r²SCAN predicts that Y3AgSiS7 (P63) has a ratio of bulk to shear moduli (K/G) of 2.05, a longitudinal wave velocity of 5.33 km/s, a transverse sound velocity of 2.90 km/s, a Debye sound velocity vD of 3.24 km/s, a Debye temperature TD of 351 K and a theoretical minimum κL of 0.82 W m-1 K-1.
r²SCAN gives La3GaO (P4/mmm) a La 5d contribution to N(EF) in states per eV per La atom of 1.00, a La 4f contribution to N(EF) in states per eV per La atom of 0.17, a Ga 4s contribution to N(EF) in states per eV per Ga atom of 0.051, a Ga 4p contribution to N(EF) in states per eV per Ga atom of 0.63 and an O 2p contribution to N(EF) in states per eV per O atom of 0.052.
r²SCAN predicts that SrZn3Al2 (Cmcm) has a reflectivity at 450 nm of 70 %, a reflectivity at 550 nm of 69 %, a reflectivity at 633 nm of 67 % and a reflectivity at 650 nm of 66 %.
r²SCAN+rVV10 gives ZrW2O8 (C2/m) a Zr-site Vzz of 4.09 ×10²¹ V/m², a ηQ(Zr) of 0.30, a magnitude of CQ(Zr) of 17.4 MHz, a highest pure quadrupole resonance frequency of zirconium of 5.13 MHz, a W-site Vzz of -19.2 ×10²¹ V/m² and a ηQ(W) of 0.99.
r²SCAN+rVV10 shifted to the HSE06 gap predicts that C8H12CuN2O8S2 (P2_1/c) has a zero-frequency electronic refractive index of 1.71, an electronic contribution to the dielectric constant of 2.92, a refractive index n (λ = 589 nm) of 1.74, an optical birefringence (λ → ∞) of 0.233, a birefringence value (Δn) at λ = 589 nm of 0.248 and an Abbe number Vd of 38.
r²SCAN predicts that MgNiAl (Imma) has a g(EF) of 0.31 per eV per atom.
HSE06 predicts that alpha-Zn3P2 has a calculated smallest valence-to-conduction band separation at the same k-point of 1.20 eV and a calculated band gap including spin-orbit coupling of 1.19 eV. In experiments on it, the band gap is 1.5 eV (300 K, direct).
r²SCAN+rVV10 shifted to the HSE06 gap predicts that C4H4N6S2 (C2/c) has a zero-frequency electronic refractive index of 1.85, an electronic contribution to the dielectric constant of 3.43, a refractive index n (λ = 589 nm) of 1.89, an optical birefringence (λ → ∞) of 0.237, a birefringence value (Δn) at λ = 589 nm of 0.263 and an Abbe number Vd of 30.